{"compound": "Si4O5N2 glass", "system": "reaction Si-O + NH3 → Si-NH2 + H-O of one molecule with one Si-O bond, at one 1.67 Å bond selected for low transition-state and product energies, attacked Si coordinated by 3 O and 1 N, leaving O by 2 Si, Si–O–Si angle 91°", "method": "PBE0-D3(BJ) on r2SCAN+rVV10 geometries", "remark": "barely checked against measurements; a learned potential made the glass; other bonds change too; probably about 0.2 eV too low, to judge by coupled cluster on molecules; the highest of 2 saddles; the molecule is no longer intact at the start", "activation barrier ΔE‡ referenced to the molecule's most stable precursor state at the bond [eV]": 0.89}
{"compound": "α-molybdenum dichloride", "method": "RPBE//rev-vdW-DF2", "remark": "on a k-mesh that can miss the band edges", "calculated E_gap [eV]": 2.54}
{"compound": "the gas-phase dissociative ionization e⁻ + InCl(AsH3) → In(AsH3) + Cl⁺ + 2 e⁻", "method": "ωB97M-V//ωB97X-D3(BJ)", "remark": "not checked against measurements", "Eth (thermochemical, 0 K) [eV]": 17.54}
{"compound": "beta-trisilicon tetranitride", "space_group": "P63/m", "system": "germanium at the nitrogen position, at the N site with 3 Si neighbors (average distance 1.73 Å), spin moment 1 μB in the +2 charge state and 0 μB in the +1 charge state", "method": "r2SCAN meta-GGA", "remark": "one charge is never the lowest (negative U); one charge would lose its carrier to a band", "total mass-weighted distortion ΔQ (+2/+1) [amu^½ Å]": 1.19, "largest single-atom relaxation between charge states +2 and +1 [Å]": 0.09}